When the (010) surface of Cu$_2$O$_3$ (Fdd2, no. 43) (slab thickness = 14.9 Å) is calculated with HSE06, the theoretical band gap is 1.4 eV. When a sheet of InSbO3 (R-3) (3 layers) is calculated with HSEsol, the IP is 6.2 eV.